r²SCAN predicts that cubic BEuPd3 [Pm-3m] has a magnetic moment of 0.00 Bohr magnetons per atom.
r2SCAN+rVV10 gives KAmSe2 [R-3m] a magnetic moment of 1.50 Bohr magnetons per atom.
r²SCAN predicts that monoclinic Ge2NiTi2 [C2/m] has a magnetic moment of 0.03 Bohr magnetons per atom.
r²SCAN predicts that monoclinic STe2Ti2 [P21/m] has a magnetic moment of 0.05 Bohr magnetons per atom.
r2SCAN+U gives FePdF6 [R-3] a magnetic moment of 0.50 Bohr magnetons per atom.
r2SCAN+rVV10 gives monoclinic Na3Pa2Te6Zr [C2/m] a magnetic moment of 0.00 Bohr magnetons per atom.
r²SCAN gives trigonal AcAlO6Ru [P-31c] a magnetic moment of 0.00 Bohr magnetons per atom.
r²SCAN gives monoclinic Nb5V [C2/m] a magnetic moment of 0.00 Bohr magnetons per atom.
r²SCAN gives tetragonal FeZn [I4/mmm] a magnetic moment of 1.25 Bohr magnetons per atom.
r2SCAN+U gives Li2CdNiF6 [R3] a magnetic moment of 0.20 Bohr magnetons per atom.
r2SCAN+U gives monoclinic O3V2 [P21/c] a magnetic moment of 0.00 Bohr magnetons per atom.
r²SCAN gives hexagonal Co3Ga2Sr [P6/mmm] a magnetic moment of 0.58 Bohr magnetons per atom.
r²SCAN gives tetragonal Ba2LaO6Te [I4/m] a magnetic moment of 0.05 Bohr magnetons per atom.
r2SCAN+U predicts that triclinic MnO8P2SrZn [P-1] has a magnetic moment of 0.00 Bohr magnetons per atom.
r²SCAN predicts that CuMnS2 [R3m] has a magnetic moment of 0.00 Bohr magnetons per atom.
r2SCAN+U predicts that orthorhombic BaFe4O8Sr [Cmc21] has a magnetic moment of 0.00 Bohr magnetons per atom.
r2SCAN+U+rVV10 predicts that triclinic Br8Co2CsMg [P-1] has a magnetic moment of 0.00 Bohr magnetons per atom.
r²SCAN gives Ti4CoNi [P4/mcc] a magnetic moment of 0.00 Bohr magnetons per atom.
r2SCAN+rVV10 predicts that monoclinic Cs2PaSc2Te6 [C2/m] has a magnetic moment of 0.09 Bohr magnetons per atom.
r²SCAN predicts that tetragonal HfIn3Ti4 [P4/mmm] has a magnetic moment of 0.00 Bohr magnetons per atom.
r²SCAN gives monoclinic CrS12Ti6 [C2/m] a magnetic moment of 0.00 Bohr magnetons per atom.
r2SCAN+U gives hexagonal Co3O8Ti [P63mc] a magnetic moment of 0.00 Bohr magnetons per atom.
r²SCAN gives orthorhombic F6K3Li2 [Fmmm] a magnetic moment of 0.09 Bohr magnetons per atom.
r²SCAN predicts that cubic Fe2Zn11 [I-43m] has a magnetic moment of 0.28 Bohr magnetons per atom.